GaAl2PAs2 [P3m1, #156]; PET-MAD-S 1.6 (machine-learned potential); ΔEf -0.6 eV atom⁻¹
AgCu2AuSn2 [I4mm, #107]; DFT (PBEsol); ΔEf -0.1 eV atom⁻¹
WMo3TeS7 [Pm, #6]; MACE-MPA-0 (machine-learned potential) (remark: doubtful: it includes the strain energy of another functional's geometry); ΔEf -0.6 eV atom⁻¹
FeIrCo12 [R-3]; DFT (PBEsol); ΔEf 0.0 eV atom⁻¹